| crystal | space group | case | theory | remark | ionization energy [eV] |
|---|---|---|---|---|---|
| BaIn2Te4 | P4/nbm | (101) surface, 8.1 Å film | DFT (PBEsol) | - | 5.16 |
| Sc4GeTe4 | C2/m | (110) surface, 11.3 Å film | DFT (r2SCAN) | - | 4.69 |
| CaNi2O5 | Pmmn | (100) surface, 3.6 Å film | r2SCAN+rVV10 | - | 5.55 |
| monoclinic Hf3Pt2Se10 | C2/m | atomically thin sheet, number of layers: 1 | HSE06+D3 | - | 5.81 |
| orthorhombic NaCa3Bi2H (1 0 0) | Immm | d_slab = 4.6 Å | hybrid DFT (HSE06) | - | 3.29 |
| Al2S3 | - | Zn substituting for Al (6-fold site) in a sheet, 1 in 8 | DFT-LDA | doubtful | 6.62 |
| RhTeCl | C2/m | sheet, 3 layers | TASK | - | 5.32 |
| MgI2 | P3m1 | sheet, 1 layer | PBEsol+D3(BJ) | - | 6.58 |